sodium hexafluoroantimonate (Fm-3m, no. 225), ε_[111] = -1.5%, uniaxial / TPSS / energy relative to the unstrained cell 0.433 meV/atom / uniaxial stress, positive in tension -0.185 GPa
hcp magnesium, (0001) in-plane biaxial strain of +1.5% / PET-OMAD-S (machine-learned potential) / energy relative to the unstrained cell 2.303 meV/atom / mean in-plane stress, positive in tension 1.062 GPa
L12 Ni3Ge, ε_[111] = +0.8%, uniaxial / MACE-MPA-0 (machine-learned potential) / energy relative to the unstrained cell 0.600 meV/atom / uniaxial stress, positive in tension 2.095 GPa
ScAlN2 (P4/mmm), -1.5% uniaxial strain along [110] / CHGNet 0.3.0 (machine-learned potential) / energy relative to the unstrained cell 1.306 meV/atom / uniaxial stress, positive in tension -2.957 GPa
perovskite potassium magnesium fluoride (Pm-3m, no. 221), (001) in-plane biaxial strain of +2.4% / WC / energy relative to the unstrained cell 5.945 meV/atom / mean in-plane stress, positive in tension 3.221 GPa
wurtzite indium nitride (P63mc, no. 186), (0001) in-plane biaxial strain of +4.5% / PET-OMAD-S (machine-learned potential) / energy relative to the unstrained cell 43.37 meV/atom / mean in-plane stress, positive in tension 9.250 GPa
rhombohedral aluminum carbide, ε_[0001] = +2.4%, uniaxial / PET-MAD-S 1.6 (machine-learned potential) / energy relative to the unstrained cell 6.777 meV/atom / uniaxial stress, positive in tension 7.653 GPa
CdCl2 (R-3m), +1.6% uniaxial strain along [11-20] / PBE+D4 / energy relative to the unstrained cell 0.824 meV/atom / uniaxial stress, positive in tension 0.641 GPa
carbon (R-3m, no. 166), (0001) in-plane biaxial strain of -2.4% / GFN1-xTB (tight binding) / energy relative to the unstrained cell 49.62 meV/atom / mean in-plane stress, positive in tension -40.65 GPa
fluorite CdF2 (Fm-3m), +1.6% biaxial strain in the (001) plane, other dimensions held / LDA / energy relative to the unstrained cell 4.835 meV/atom / mean in-plane stress, positive in tension 4.345 GPa
SiSn (P63mc, no. 186), (0001) in-plane biaxial strain of +0.75% / GFN1-xTB (tight binding) / energy relative to the unstrained cell 1.094 meV/atom / mean in-plane stress, positive in tension 0.837 GPa
fcc Ir (Fm-3m), +3% biaxial strain in the (001) plane, other dimensions held / MEAM (force field) / energy relative to the unstrained cell 61.46 meV/atom / mean in-plane stress, positive in tension 21.38 GPa
SnSi5 (I-4m2, no. 119), (001) in-plane biaxial strain of +1.5% / LDA / energy relative to the unstrained cell 4.247 meV/atom / mean in-plane stress, positive in tension 2.072 GPa
TiSi2C3 (P3m1), +1.5% biaxial strain in the (0001) plane, other dimensions held / LDA / energy relative to the unstrained cell 7.847 meV/atom / mean in-plane stress, positive in tension 7.454 GPa
fluorite-type strontium fluoride, (001) in-plane biaxial strain of -1.2% / PBE+D3(BJ) / energy relative to the unstrained cell 1.968 meV/atom / mean in-plane stress, positive in tension -1.599 GPa
Zn2STe (P-4m2, no. 115), +3.6% biaxial strain in (001), no Poisson relaxation / PET-OMat-S (machine-learned potential) / energy relative to the unstrained cell 21.83 meV/atom / mean in-plane stress, positive in tension 3.616 GPa
CrB-type NbB (Cmcm), +3.38% shear strain between [010] and [001] / PET-OMat-S (machine-learned potential) / energy relative to the unstrained cell 6.951 meV/atom / shear stress 5.704 GPa
rock-salt scandium antimonide (Fm-3m, no. 225), (110) in-plane biaxial strain of +1% / MACE-MPA-0 (machine-learned potential) / energy relative to the unstrained cell 2.013 meV/atom / mean in-plane stress, positive in tension 1.240 GPa
Ba2CuO2Cl (R-3m, no. 166), uniaxial ε_[0001] = +1.5%, ε⊥ = 0 / PBEsol / energy relative to the unstrained cell 0.890 meV/atom / uniaxial stress, positive in tension 0.984 GPa
rock-salt TaC (Fm-3m), -1.6% biaxial strain in the (001) plane / MACE-MPA-0 (machine-learned potential) / energy relative to the unstrained cell 15.74 meV/atom / mean in-plane stress, positive in tension -14.63 GPa
ZrSiC2 (P3m1), -4.5% biaxial strain in the (0001) plane, other dimensions held / PBE / energy relative to the unstrained cell 65.23 meV/atom / mean in-plane stress, positive in tension -18.67 GPa
fcc platinum, (001) in-plane biaxial strain of +3% / GFN1-xTB (tight binding) / energy relative to the unstrained cell -4.047 meV/atom / mean in-plane stress, positive in tension -0.038 GPa
ScGaAlN3 (I4mm, no. 107), +4.5% shear, axes [110] and [001] / PET-MAD-S 1.6 (machine-learned potential) / energy relative to the unstrained cell 12.24 meV/atom / shear stress 8.981 GPa
delafossite CuRhO2, (0001) in-plane biaxial strain of +0.8% / PBEsol / energy relative to the unstrained cell 0.677 meV/atom / mean in-plane stress, positive in tension 1.598 GPa
GeSi3 (P3m1, no. 156), (0001) in-plane biaxial strain of -0.8% / PET-OMat-S (machine-learned potential) / energy relative to the unstrained cell 1.682 meV/atom / mean in-plane stress, positive in tension -1.627 GPa
zinc-blende InP (F-43m), +2% biaxial strain in the (110) plane / MACE-MPA-0 (machine-learned potential) / energy relative to the unstrained cell 8.017 meV/atom / mean in-plane stress, positive in tension 2.369 GPa
fluorite-type strontium chloride (Fm-3m, no. 225), ε_[111] = -4.5%, uniaxial / PBEsol / energy relative to the unstrained cell 5.433 meV/atom / uniaxial stress, positive in tension -1.364 GPa
cubic antiperovskite Na3OCl, (001) in-plane biaxial strain of +1% / PBEsol / energy relative to the unstrained cell 0.853 meV/atom / mean in-plane stress, positive in tension 0.814 GPa
rock-salt magnesium oxide, -3.6% biaxial strain in (111), no Poisson relaxation / rigid-ion Morse (force field) / energy relative to the unstrained cell 34.73 meV/atom / mean in-plane stress, positive in tension -17.69 GPa
3C-SiC (F-43m), -2% uniaxial strain along [001] / Tersoff (force field) / energy relative to the unstrained cell 3.939 meV/atom / uniaxial stress, positive in tension -6.022 GPa
zinc-blende aluminum phosphide (F-43m, no. 216), +1.2% shear, axes [110] and [001] / MACE-MPA-0 (machine-learned potential) / energy relative to the unstrained cell 0.586 meV/atom / shear stress 0.757 GPa
AlSb (F-43m), -1.5% biaxial strain in the (110) plane / PBE / energy relative to the unstrained cell 4.509 meV/atom / mean in-plane stress, positive in tension -1.593 GPa